First-principles data

non-crystalline In-Ga oxide of metal composition In:Ga = 1:5, O atom (neighbours Ga at 1.90 Å (which has 4 O), Ga at 2.00 Å (3 O), Ga at 2.02 Å (3 O), In at 2.31 Å (6 O); 2.87 Å from the defect) at an O vacancy holding one H (charge -1; as H on metal; the missing O was bonded to 3 Ga; nearest metals Ga at 2.0 Å, Ga at 2.2 Å, Ga at 2.2 Å, Ga at 3.4 Å and In at 3.5 Å) | LAK on r2SCAN geometries (remark: such values missed their lab check; a learned potential made the glass; it may ionize in a larger cell; metals trap two of the electrons, and in HSE06 such forms are almost never as stable as charge +1) | quadrupole coupling C_Q of ¹⁷O: -2.63 MHz | field-gradient asymmetry η: 0.56
non-crystalline In-Ga oxide of metal composition In:Ga = 1:1, O atom (bonded to 1 In and 2 Ga; 2.86 Å from the defect) at interstitial H (charge -1; as a hydroxyl; nearest metals In at 2.4 Å, Ga at 2.6 Å, In at 2.8 Å, Ga at 3.1 Å and Ga at 3.3 Å) | r2SCAN meta-GGA (remark: such values missed their lab check; a learned potential made the glass; metals trap two of the electrons, and in HSE06 such forms are almost never as stable as charge +1) | quadrupole coupling C_Q of ¹⁷O: 3.76 MHz | field-gradient asymmetry η: 0.69
non-crystalline In-Zn oxide of metal composition In:Zn = 2:1, O atom (bonded to 3 In and 1 Zn at 2.06 to 2.40 Å), defect-free, quenched sample 4 | LAK on r2SCAN geometries (remark: such values missed their lab check; a learned potential made the glass) | quadrupole coupling C_Q of ¹⁷O: 2.76 MHz
non-crystalline Ga-Zn oxide of metal composition Ga:Zn = 1:1, O atom (bonded to 2 Ga and 2 Zn; 3.74 Å from the defect) at interstitial H (charge -1; as a hydroxyl; nearest metals Ga at 2.5 Å, Zn at 2.6 Å, Zn at 2.8 Å, Zn at 2.8 Å and Ga at 3.1 Å) | LAK on r2SCAN geometries (remark: such values missed their lab check; a learned potential made the glass; metals trap two of the electrons; includes a lasting rearrangement of the glass; the sign means little, as η is near 1) | quadrupole coupling C_Q of ¹⁷O: 1.72 MHz
amorphous In-Ga-Zn oxide (In:Ga:Zn = 3:1:1), O atom (bonded to 3 In; 2.48 Å from the defect) at an O vacancy (charge +2; the missing O was bonded to 3 In and 1 Zn; nearest metals In at 2.5 Å, In at 2.6 Å, Zn at 2.7 Å, In at 2.9 Å and In at 3.4 Å) | HSE06 on r2SCAN geometries (remark: such values missed their lab check; a learned potential made the glass) | quadrupole coupling C_Q of ¹⁷O: 4.86 MHz
non-crystalline In–Ga–Zn oxide with [In]:[Ga]:[Zn] = 1:4:1, O atom (bonded to 1 In and 2 Ga; 3.17 Å from the defect) at an O vacancy (charge +2; the missing O was bonded to 1 In and 2 Ga; nearest metals In at 1.8 Å, Ga at 2.2 Å, Ga at 2.5 Å, In at 3.2 Å and Ga at 3.5 Å) | HSE06 on r2SCAN geometries (remark: such values missed their lab check; a learned potential made the glass; includes a lasting rearrangement of the glass) | quadrupole coupling C_Q of ¹⁷O: 6.34 MHz
non-crystalline In-Ga oxide of metal composition In:Ga = 3:1, O atom (bonded to 2 In and 1 Ga; to 3 In and 1 Ga without the defect; 2.84 Å from the defect) at an O vacancy with one H 3.7 Å away (charge -1; as H on metal; the missing O was bonded to 2 In and 1 Ga; the metals nearest to the vacant site are In at 2.0 Å, In at 2.0 Å, In at 3.4 Å, In at 3.4 Å and In at 3.5 Å) | HSE06 on r2SCAN geometries (remark: such values missed their lab check; a learned potential made the glass; metals trap two of the electrons, and in HSE06 such forms are almost never as stable as charge +1) | quadrupole coupling C_Q of ¹⁷O: 4.85 MHz
non-crystalline In-Ga oxide of metal composition In:Ga = 1:2, O atom (bonded to 2 Ga at 1.80 to 1.99 Å), defect-free, quenched sample 5 | LAK on r2SCAN geometries (remark: such values missed their lab check; a learned potential made the glass) | quadrupole coupling C_Q of ¹⁷O: 5.38 MHz